Compound  System  Theory  Remark  Result
amorphous In-Ga-Zn oxide (In:Ga:Zn = 4:1:1)  Zn atom (bonded to 3 O; to 4 O without the defect; 2.52 Å from the defect) at an O vacancy holding one H (charge +1; as H on metal; the missing O was bonded to 3 In and 1 Zn; nearest metals In at 2.2 Å, In at 2.3 Å, Zn at 2.5 Å, In at 2.6 Å and Ga at 3.3 Å)  LAK on r2SCAN geometries  such values missed their lab check; a learned potential made the glass  quadrupole coupling C_Q of ⁶⁷Zn 55.5 MHz
monoclinic ZrO2(-111) hydroxylated to 4.5 bridged OH groups/nm²  O atom (bonded to C, and to Zr of the surface) of intact adsorbed tBuCOOH, θ = 0.75 nm⁻²  HSE06 ΔSCF on r2SCAN+rVV10 geometries  its lab check passed, but had no case like this; at best metastable, as a reacted form is lower  core-level O 1s binding energy (from the vacuum level of the adsorbate-free surface, calibrated to one measured line) 537.15 eV; core-level O 1s binding-energy shift (relative to the substrate's own line) 2.51 eV
a C dangling bond (backed by three Si) with added SH near the interface of SiO2 on the polar faces of 4H-SiC  1.0 Å into the 4H-SiC from interface 2, the C face, (000-1), of 4H-SiC against SiO2  HISS  one site in one model; a lower structure may be missing; a nearby site is lower; a lower state of another sort isn't counted; its depth differs with its charge; the same calculation in HSE06 missed its lab check  transition level above valence band of 4H-SiC (+1/0) 0.39 eV
thermal ALD of Mo on Mo(321) from Mo(C6H6)2, then HCOOH  doses: 10 Pa for 2 s then 100 Pa for 10 s, with 5 s purges  a mean-field microkinetic model on RPBE//rev-vdW-DF2 (worse than guessing on published processes)  this model missed its lab check; every site acts as a step edge in the model; the precursor already loosens a ligand as it lands; the model has no sink for the precursor's carbon, so any that stays limits growth; saturation is unsure, as dense layers rebuild the surface; no growth of Mo, with solid C favoured; that may be false, as this functional puts deposition too far uphill  net Mo growth per cycle (200 °C) 0.00 atoms/nm²